DFT results

According to HSE06, Al on Sn's site in rutile SnO2 (space group P42/mnm) (neutral, 1 unpaired electron) has a d(Al–O) to the closest O atom of 1.86 Å, a bond-stretching force constant k between Al and its nearest O neighbor of 6.4 eV/Å², an aluminum–oxygen separation for the 2nd through 5th closest neighboring oxygen atoms of 1.95 Å, a bond-stretching force constant between aluminum and each of its 2nd to 5th closest oxygen atoms of 2.3 eV/Å², an interatomic distance r(Al–O) to the 6th closest O atom of 2.09 Å and a k$_{stretch}$(Al–O) for the 6th nearest O of -0.7 eV/Å².